Computed values

RPBE + defect scattering theory run on NbSi2 (space group P6222) (remark: not checked against measurements; this defect holds the excess only below a site fraction of about 3e-13 at 400 °C) finished: residual resistivity per at.% of excess Nb (dilute limit, with Si vacancy as the compensating defect) = 151 μΩ cm
ωB97M-V/SMD//B3LYP-D4 run on aqueous oxidation of the Si-H bond of Si(OSiH3)3-H (a cluster model of silicon's native oxide) by H2O2 with F⁻, extra explicit H2O: 3, etchant: 1 M and preassociated, oxidation: multistep (remark: this method missed its lab check) finished: electronic energy of the reactant complex relative to the separated reactants = -27.6 kJ/mol, electronic energy of the first transition state relative to the separated reactants (Si-O forms and H transfer) = -2.0 kJ/mol, electronic energy of the intermediate relative to the separated reactants (adduct) = -7.7 kJ/mol, electronic energy of the product complex relative to the separated reactants = -489.7 kJ/mol
DFT-r2SCAN run on carbon (C) (space group Fd-3m), under uniaxial strain perpendicular to (100), in-plane lattice parameters fixed finished: true tensile stress (at 18% tensile strain) = 156.2 GPa, true tensile stress (at 21% tensile strain) = 174.3 GPa, true tensile stress (at 24% tensile strain) = 190.4 GPa, true tensile stress (at 27% tensile strain) = 204.5 GPa, true tensile stress (at 30% tensile strain) = 216.7 GPa
HSE06 on r2SCAN geometries run on amorphous In-Ga-Zn oxide (In:Ga:Zn = 4:2:3), Ga atom (bonded to 4 O; 3.99 Å from the defect) at interstitial H (charge +1; as a hydroxyl; nearest metals Zn at 2.4 Å, In at 2.5 Å, Zn at 2.6 Å, In at 2.7 Å and Ga at 3.0 Å) (remark: such values missed their lab check; a learned potential made the glass; the sign means little, as η is near 1) finished: quadrupole coupling C_Q of ⁷¹Ga = 5.9 MHz
DFT-r2SCAN run on non-crystalline In–Ga–Zn oxide with [In]:[Ga]:[Zn] = 5:1:3, O atom (bonded to 3 In and 1 Zn; 3.17 Å from the defect) at an O vacancy holding two H (charge +2; as one H on metal and a hydroxyl; the missing O was bonded to 3 In and 1 Zn; nearest metals In at 2.0 Å, In at 2.5 Å, In at 2.6 Å, Zn at 2.6 Å and In at 3.6 Å) (remark: such values missed their lab check; a learned potential made the glass) finished: quadrupole coupling C_Q of ¹⁷O = 2.13 MHz, field-gradient asymmetry η = 0.03
PBEsol on HSE06 geometries run on monoclinic gallium oxide, substitutional copper impurity at the gallium site, charge -1, spin 1/2, on the Ga site with 6 O at a mean 2.00 Å, about C1 symmetry, nucleus: O with 3 Ga at 1.84 to 2.02 Å and 1 Cu at 2.21 Å, 2.21 Å from the atom with the most spin (remark: the sign means little, as η is near 1) finished: quadrupole coupling eQVzz/h of ¹⁷O = 3.05 MHz
B2GP-PLYP-D3(BJ)//ωB97X-D3(BJ) run on gas-phase DEA pathway from In(OH)₃ to the fragment anion OH⁻ and its neutral counterpart In(OH)₂ (remark: not checked against measurements) finished: thermochemical threshold energy at 0 K = 1.75 eV
ωB97M-V//ωB97X-D3(BJ) run on gaseous Rh(MeCp)(C2H4), name: (ethylene)(methylcyclopentadienyl)rhodium finished: Rh 4d share of the orbital emptied by vertical ionization = 50 %, C 2p share of the orbital emptied by vertical ionization = 46 %, root-mean-square radius of the orbital emptied by vertical ionization = 1.8 Å
HSE06 (relaxed in HSE06) run on O_i in a-Ga-Zn-O (Ga:Zn = 2:1), site that forms a peroxide in charge state 0, with one O bonded to Ga at 1.86 and 1.92 Å and the other to Ga at 2.04 Å and Zn at 2.11 Å (remark: a learned potential made the glass; not checked against measurements, and a related check on crystals missed; one site in one model; a lower form of another sort isn't counted) finished: effective correlation energy U = -0.61 eV
DD-r2SCAN run on IGZO (InGaZnO₄) (space group P2/m), substitutional nitrogen impurity at the oxygen site, no cation disorder, O site with first shell of 3 In + 1 Zn at mean distance 2.12 Å, net spin moment 0 μB in charge state +5 and 1 μB in charge state +4 (remark: it has rearranged away from the named sites; an unsure charge correction) finished: transition level above valence band (+5/+4) = 0.61 eV, transition level below conduction band (+5/+4) = 3.48 eV
rev-vdW-DF2 run on Cu in place of one Si atom 0.4 Å below the Si-terminated ZrSi2(021) surface, axes c < a < b, Cu relaxes off the site (remark: this method missed its lab check on pure metals) finished: substitution energy (Cu taken from solid Cu, Si returned to solid Si) = 0.15 eV, segregation energy (from the like site 5.3 Å deep, negative if this site is favored) = -0.86 eV
r2SCAN+rVV10 run on short-circuited Pt(111)/HfO₂(111)/Pt(111) capacitor with the film in the ferroelectric Pca2_1 phase, 6 cation planes thick, fcc Pt strained to fit the film, abrupt single-domain model, polarization counted from cubic fluorite, at the interface that the polarization points away from (remark: not checked against measurements; an electrode reconstructed) finished: distance from the film's outermost cations to the electrode's first plane = 3.01 Å, buckling of the electrode's first plane = 0.41 Å, Bader charge of the nearer half of the electrode = 0.57 e/nm², mean Bader charge of the film's outermost O = -1.21 e, greatest height of the film's O beyond its outermost cations = 1.07 Å
PBE0-D3(BJ) on r2SCAN+rVV10 geometries run on amorphous phase of Si₄O₅N₂, reaction Si-N + H2O → Si-OH + H-N of one molecule with one Si-N bond, cleavage of one 1.75 Å bond selected for a low-lying TS, attacked Si coordinated to 2 O and 2 N, departing N to 3 Si at 115° and 129° relative to the cleaved bond (remark: a learned potential made the glass) finished: calculated gap of the cell at Γ (before the molecule comes) = 6.73 eV, calculated gap of the cell at Γ (with the molecule beside it, before it reacts) = 6.54 eV
r2SCAN+rVV10 run on polar orthorhombic (Pca21) Hf0.5Zr0.5O2 with S on 3.12% of the anion sites, zero stress, single Hf₁₆Zr₁₆O₆₂S₂ SQS, homogeneous polarization switching via the tetragonal phase (remark: the tetragonal structure is distorted) finished: mean travel of the anions relative to the cations = 0.652 Å, effective charge of an anion over its travel = -1.95 e
rev-vdW-DF2 run on the reaction cyclo[C(CH2CH3)(O)CCCHCH]* → cyclo[C(CH2CH3)(O)CCCCH]* + H* on Ru(10-15) finished: C-H distance in the transition state (breaking bond) = 1.69 Å, magnitude of the transition state's imaginary frequency (rigid slab) = 886 cm-1, net Bader charge on the adsorbate in the transition state = -1.55 e, zero-point correction to the forward barrier = -0.18 eV
RPBE//r2SCAN+rVV10 run on hydrogen-covered germanium (001) 2×1 surface, reaction H* + H* → H2(g) (recombinative desorption; both atoms leave one Ge atom) with both atoms from the first of two neighbouring top atoms that aren't dimerised (GeH-H and GeH-H), in-plane supercell area 2.56 nm² (remark: not checked against measurements) finished: reaction energy (to the separated products) = 0.43 eV, reaction energy (to the adsorbed products, before desorption) = 0.80 eV
ωB97M-V//ωB97X-D3(BJ) run on H⁻ formation from gaseous TaH₂ by electron-induced ion-pair dissociation, leaving TaH⁺ (remark: not checked against measurements; a ground state's spin is unsure) finished: thermochemical threshold energy at 0 K = 9.29 eV
CCSD(T)//ωB97X-D3(BJ) run on the gas-phase dissociative electron attachment e⁻ + WO2I → WO2 + I⁻ (remark: not checked against measurements; some of this molecule's thresholds have a large triples correction) finished: thermochemical threshold energy at 0 K = 0.42 eV
DD-r2SCAN run on diamond cubic Si (space group Fd-3m), Zn on Si's site, in its lowest form at each charge finished: lowest principal value of the elastic dipole (positive if it expands the crystal) (charge -1, Fermi level at the valence band top) = -3.8 eV, middle principal value of the elastic dipole (positive if it expands the crystal) (charge -1, Fermi level at the valence band top) = 3.7 eV, highest principal value of the elastic dipole (positive if it expands the crystal) (charge -1, Fermi level at the valence band top) = 3.7 eV
RPBE//rev-vdW-DF2 run on CO₂(a) → CO(a) + O(a) on RhAl(110)-Al/Rh (remark: the reactant is unbound in this method, so this means little) finished: activation barrier from the adsorbed reactant = 0.37 eV
HSE06 on r2SCAN+rVV10 geometries run on monoclinic (P21/c) Hf0.5Zr0.5O2 with Y on 12.5% of the cation sites and Ta on 12.5% of the cation sites, stress-free, one quasi-random Hf12Zr12Y4Ta4O64 cell (remark: not checked against measurements) finished: energy relative to the polar Pca21 phase = -46.7 meV per formula unit
CCSD(T)//ωB97X-D3(BJ) run on gas-phase dissociative electron attachment e⁻ + Te(tBu)F → TeF⁻ + tBu (remark: not checked against measurements) finished: thermochemical threshold energy at 0 K = 0.04 eV
transition-state theory with Eckart tunneling on PBE0-D3(BJ)//ωB97X-D3(BJ) (ωB97X-V for some structures) run on gas-phase reaction between WOF₄ and NH₃ yielding the addition product W(NH₂)(OH)F₄ (remark: not checked against measurements; may be far slower at low pressure) finished: log10 of the rate constant in cm³ molecule⁻¹ s⁻¹ (100 °C, high-pressure limit) = -27.2, log10 of the rate constant in cm³ molecule⁻¹ s⁻¹ (200 °C, high-pressure limit) = -24.2, log10 of the rate constant in cm³ molecule⁻¹ s⁻¹ (300 °C, high-pressure limit) = -22.3, log10 of the rate constant in cm³ molecule⁻¹ s⁻¹ (400 °C, high-pressure limit) = -20.9
r2SCAN + Landauer transport run on Σ73 (830)[001] symmetric tilt grain boundary in fcc Ir (remark: this method missed its lab check; may not be converged) finished: specific resistance = 0.751 fΩ m², mean electron reflection probability = 60.6 %, Landauer conductance per area = 0.8063 ×10¹⁵ S/m²
G₀W₀@r2SCAN + r2SCAN relaxation energies run on ordered Ge₀.₂₅Si₀.₇₅ (space group P-4m2), substitutional sulfur impurity at the germanium site, chemically ordered alloy (remark: not converged with the cell's size; not checked against measurements) finished: transition level above valence band (+2/+1) = 0.41 eV
DFT-r2SCAN run on hexagonal La2O3 (space group P-3m1), Sb on La's site, charge -2, on the O site with 4 La at 2.37 to 2.45 Å (remark: such values missed their lab check) finished: initial-state O 1s binding-energy shift from the perfect crystal (one atom 3.7 Å from the defect's centre) = -0.34 eV, initial-state O 1s binding-energy shift from the perfect crystal (mean over 2 atoms 3.8 Å from the defect's centre) = -0.45 eV, initial-state O 1s binding-energy shift from the perfect crystal (one atom 4.7 Å from the defect's centre) = -0.46 eV
rev-vdW-DF2//r2SCAN+rVV10 run on HCOOH adsorbate on dimerized Si₀.₅Ge₀.₅(100), 2×1 reconstruction, every dimer atom carrying exactly one H, coverage 0.82 per nm², reacted: CH3O2 (with H from the surface, on Si) (remark: not checked against measurements; one random arrangement of the alloy; other products may be lower) finished: reactive adsorption energy from the gas (negative if exothermic) = -0.95 eV
ωB97M-V//ωB97X-D3(BJ) run on gas-phase formation of WClF₅ and AlCl₂F from WF₆ and AlCl₃ via ligand exchange (remark: not checked against measurements; a lower saddle may exist) finished: transition-state enthalpy at 298 K (relative to the separated reactants, singlet path, step 2 of 2) = 34.5 kJ/mol
transition-state theory on r2SCAN+rVV10 run on amorphous SiO₂ with 4.1 OH/nm², reaction O-H* + CoCp2 → O-Co(C5H5)* + CpH (CoCp2 = bis(cyclopentadienyl)cobalt) at a full inhibitor layer of acetic acid (bound by AcOH + OH* → C2H3O2* + H2O; 3.4 per nm²), less one molecule per cell,, surface cell area 1.45 nm², p = 10 Pa (remark: not checked against measurements; one patch of a glass that a learned potential made; the slab has a lower form; with estimated vibrations) finished: Arrhenius activation energy of the reaction from the adsorbed state (250 °C) = 1.51 eV, log10 of the prefactor of the reaction from the adsorbed state in s⁻¹ (250 °C) = 11.2, log10 of the rate constant of the reaction from the adsorbed state in s⁻¹ (250 °C) = -3.4, log10 of the reverse rate constant in s⁻¹ (250 °C) = 4.6, log10 of the reaction probability per collision (250 °C) = -14.8
G₀W₀@r2SCAN + r2SCAN relaxation energies run on hafnium silicate (HfSiO₄) (space group I4₁/amd), substitutional arsenic impurity at the oxygen site (remark: the host's gap may be too narrow; not converged with the cell's size; not checked against measurements) finished: transition level above valence band (+1/0) = 3.73 eV, transition level above valence band (0/-1) = 4.78 eV
DFT-r2SCAN run on FeSi-type ruthenium monosilicide (space group P2₁3), interstitial chlorine finished: distance from the Cl atom to its nearest neighbour, Si (charge +1) = 2.08 Å
r2SCAN-D4//ωB97X-D3(BJ) run on gas-phase dissociative electron attachment e⁻ + Ga(C5Me5)Me2 → Ga(C5Me5)Me + CH3⁻ (remark: not checked against measurements) finished: thermochemical threshold energy at 0 K = 2.92 eV